Computed values

Calculations on gaseous SnCl3(SMe)⁺ (doublet, cation of: trichloro(methanethiolato)tin) with ωB97X-D3(BJ) yield a highest Hirshfeld spin population on one Cl atom of 0.01 and a Hirshfeld spin population on the methanethiolato ligand of 0.96.
Calculations on thermal ALD of rhodium films on Rh(211) from the β-diketonate precursor Rh(acac)(CO)<sub>2</sub> with B<sub>2</sub>H<sub>6</sub> as the second reactant (doses: 10 Pa for 2 s then 100 Pa for 10 s, with 5 s purges, acac: acetylacetonate) with a mean-field microkinetic model on RPBE//rev-vdW-DF2 (worse than guessing on published processes) (remark: this model missed its lab check; every site acts as a step edge in the model; the precursor already loosens a ligand as it lands; the model has no sink for the precursor's carbon, so any that stays limits growth; saturation is unsure, as dense layers rebuild the surface; no growth of Rh, with solid B favoured; that may be false, as this functional puts deposition too far uphill) yield a net Rh growth per cycle (300 °C) of 0.00 atoms/nm² and a net Rh growth per cycle (400 °C) of 0.00 atoms/nm².